Calculations on orthorhombic WV2O8 in P2_12_12_1 (temperature: 150) with r2SCAN+U yield a r2SCAN+U Boltzmann-transport lattice thermal conductivity κl along the highest-κ direction at 150 K of 1.80 W/m-K, an orientation-averaged κph at 150 K with all elements monoisotopic (Boltzmann transport, r2SCAN with a Hubbard U correction) of 1.67 W/m-K, a 4-phonon to total scattering rate ratio τ_4ph⁻¹/τ_tot⁻¹ for heat-carrying modes (phonon BTE, r2SCAN+U, 150 K) of 12.2 %, a phonon mean free path at 50% cumulative lattice thermal conductivity at 150 K (BTE, r2SCAN+U) of 4.7 nm, an a-axis lattice thermal conductivity κ_lat at 150 K (r2SCAN+U, phonon BTE) of 1.80 W/m-K and a r2SCAN+U phonon thermal conductivity in the b direction at 150 K from the Boltzmann transport equation of 1.76 W/m-K.